{"formula": "monoclinic hafnia", "case": "Nᵢ-Nᵢ pair, charge -1, spin 1/2, about Ci symmetry, nucleus: Hf with 7 O at 2.09 to 2.35 Å and 2 N at 2.12 to 2.82 Å, 2.12 Å from the atom with the most spin, mean of 2 alike", "xc": "DFT-HSE06", "remark": "hardly checked against measurements for such a metal; the orbital term is left out, and may be large; the isotropic part lacks core polarization", "hafnium-177 hyperfine interaction tensor eigenvalue closest to zero [MHz]": 94.0, "hafnium-177 hyperfine interaction tensor eigenvalue with the middle absolute value [MHz]": 96.2, "largest-magnitude principal value of the ¹⁷⁷Hf hyperfine tensor [MHz]": 128}